compound; case; functional; remark; result
gaseous Zr(OtBu)2; name: bis(tert-butoxo)zirconium; binary-encounter-Bethe (BEB) theory on Hartree-Fock orbitals with an ωB97M-V threshold; "not checked against measurements; Hartree-Fock's electronic state may differ from DFT's; spin-contaminated"; "maximum total electron-impact ionization cross section 28.2 Å²; electron energy at the ionization cross section maximum 76 eV"
gaseous SiH2(NMe3)⁺; doublet, cation of: dihydrido(trimethylamine)silicon; ωB97X-D3(BJ); -; zero-point energy 3.835 eV
B4 zinc monoxide; substitutional Hf impurity at the Zn site (HfZn), charge +2, atom: O with 1 Hf at 1.97 Å and 3 Zn at 2.08 Å, 2.0 Å from the defect; HSE06 ΔSCF on r2SCAN geometries; such values missed their lab check; O 1s core-level shift relative to the perfect crystal 1.70 eV
AlMe2Cl adsorbed on hydroxylated monoclinic HfO2(001), with 7.6 bridging OH per nm²; 0.95 intact molecules per nm²; RPBE-D3//r2SCAN+rVV10; not checked against measurements; E(adsorbate/surface) − E(surface) − ½E([AlMe2Cl]2) -1.17 eV